Simulation summary

Compound; Case; Theory; Remark; Initial-state O 1s binding-energy shift (relative to its element's mean in the defect-free film) [eV]; Initial-state O 1s binding-energy shift (relative to the same atom without the defect) [eV]
amorphous oxide with a metal composition of In:Ga:Zn = 2:1:2; "O atom (bonded to 1 In, 1 Ga and 2 Zn; 3.95 Å from the defect) at an O vacancy holding one H (charge -1; as H on metal; the missing O was bonded to 2 Ga and 1 Zn; nearest metals Zn at 1.7 Å, Ga at 1.8 Å, Ga at 2.6 Å, Zn at 2.9 Å and In at 3.2 Å)"; r²SCAN; "not checked against measurements; a learned potential made the glass; it may ionize in a larger cell; metals trap two of the electrons, and in HSE06 such forms are almost never as stable as charge +1; includes a lasting rearrangement of the glass; without the cell's charged background, about 0.2 eV higher per unit of positive charge; with the core hole its sign may differ"; 0.03; -0.03